| formula | space group | system | method | result |
|---|---|---|---|---|
| Ag2CuNi5Ru4 | Cm | Cm atomic arrangement with 22% mixed pairs | DFT-PBEsol | formation energy 0.39 eV/atom |
| FeGaMnV | F-43m | under uniaxial strain of +1.2% in the [111] direction | PET-OMat-S (machine-learned potential) | volume 12.1 Å³/atom |
| Cd4MgTe8Zn3 | P3m1 | - | PET-MAD-S 1.6 (machine-learned potential) | shear modulus (Hill average) 14.80 GPa; Young's modulus (Hill average) 39.51 GPa; elastic constant C11 60.92 GPa; elastic constant C12 30.25 GPa; elastic constant C13 25.93 GPa; elastic constant C33 74.49 GPa |
| Cu2HfP2 | P-3m1 | -1.5% biaxial strain parallel to (0001), zero out-of-plane strain | DFT-r2SCAN | lowest optical phonon at the zone centre (negative if imaginary) 118.9 cm⁻¹ |